Calculated properties

Calculations on BiIn3Se2 (#139) (face: (1 1 0)) with r2SCAN (remark: on (110)) yield a zero-charge potential computed with the r²SCAN functional of -0.55 V and an EDL capacitance computed with the r2SCAN functional of 12.5 μF/cm².